According to the Bethe-Salpeter equation (on r2SCAN's bands), Rb2BiPaO6 (Fm-3m) has a S1 exciton binding energy (BSE) of 0.403 eV and a ΔEST of 147.4 meV.